At the optB88-vdW level, Hf2TiTe6 (space group #164) (biaxially strained by +2% in the (0001) plane) shows an electronic density of states near the Fermi level (within about 0.2 eV) of 0.387 states/eV per atom.

At the DFT-LDA level, TiMo2TaSi4 (space group Pmm2) shows an electronic density of states near the Fermi level (within about 0.2 eV) of 0.489 states/eV per atom.

At the GGA-PBEsol level, PtCo2Pd (space group #99) (constrained to the FeCo2Pd lattice) shows an electronic density of states near the Fermi level (within about 0.2 eV) of 0.958 states/eV per atom, a mean carrier speed at the Fermi energy of 3.810 10⁵ m/s, a spin polarization P close to the Fermi level of -40.14 % and a maximum atom-resolved spin moment of 1.791 μ_B.

At the r2SCAN meta-GGA level, InSnBi (space group F-43m) shows an electronic density of states near the Fermi level (within about 0.2 eV) of 0.375 states/eV per atom and a mean carrier speed at the Fermi energy of 7.008 10⁵ m/s.